DFT results

- Ti2N2S (P63/mmc), As substituting for S, 1 in 6: PBEsol+DMFT largest long-lived d-shell local moment in the paramagnetic state 0.036 Bohr magnetons, largest unscreened (instantaneous) d-shell local moment 1.357 Bohr magnetons